A neutral vanadium-on-Hf antisite defect in VHfS4 in #164 (36-atom simulation cell) was studied in DFT-LDA, where its mean density of states in a window of roughly ±0.4 eV centred on EF equals 0.549 states/eV per atom, its spin polarisation near the Fermi level equals 74.85 %, its total spin moment ms of the cell equals 7.233 μ_B and its largest local magnetic moment (spin contribution) equals 1.128 μ_B.

A neutral vacancy on the Pd sublattice (VPd) (site 3 of 3) in AgPd5Ca6 in #65 (36-atom simulation cell) was studied in hybrid DFT (HSE06), where its mean density of states in a window of roughly ±0.4 eV centred on EF equals 0.299 states/eV per atom.

AgPdF4 in #14 was studied in DFT (PBEsol) (remark: doubtful: a missing or small moment may come from starting with too little spin, or none), where its mean density of states in a window of roughly ±0.4 eV centred on EF equals 0.419 states/eV per atom.

Within DFT-LDA, TiBaPN in #129 is found to have a mean density of states in a window of roughly ±0.4 eV centred on EF of 0.177 states/eV per atom.

Within r2SCAN+SOC, Si7C3Ge4 in #8 is found to have a mean density of states in a window of roughly ±0.4 eV centred on EF of 0.073 states/eV per atom.

A neutral vacancy on the Mg sublattice (VMg) in CoMg in #227 (24-atom simulation cell) was studied in TM (remark: doubtful: the cells may differ in a second way, such as a distortion that only some of them made, so their differences needn't come from the stated change), where its mean density of states in a window of roughly ±0.4 eV centred on EF equals 0.881 states/eV per atom and its spin polarisation near the Fermi level equals -49.06 %.

A neutral vacancy on the Ti sublattice (VTi) (site 2 of 3) in Ru6NbTi5 in #71 (24-atom simulation cell) was studied in DFT (r2SCAN), where its mean density of states in a window of roughly ±0.4 eV centred on EF equals 0.310 states/eV per atom.

Fe substituting for Ni in ScRhNiZn in F-43m (1 in 8) was studied in DFT (r2SCAN), where its mean density of states in a window of roughly ±0.4 eV centred on EF equals 0.386 states/eV per atom.

A neutral Zn vacancy (site 1 of 4) in SrCa3Zn8 in P3m1 (36-atom cell) was studied in AM05, where its mean density of states in a window of roughly ±0.4 eV centred on EF equals 0.511 states/eV per atom.

Within OFR2, 6R-TaS2 is found to have a mean density of states in a window of roughly ±0.4 eV centred on EF of 0.522 states/eV per atom.

A neutral vacancy on the Hf sublattice (VHf) in ordered Hf0.2Zr0.2Ti0.6N in #160 (40-atom simulation cell) was studied in DFT (r2SCAN), where its mean density of states in a window of roughly ±0.4 eV centred on EF equals 0.353 states/eV per atom.

Within DFT (r2SCAN), a neutral vacancy on the Ir sublattice (VIr) in Ni3IrZr2Si4 in #115 (40-atom simulation cell) is found to have a mean density of states in a window of roughly ±0.4 eV centred on EF of 0.364 states/eV per atom.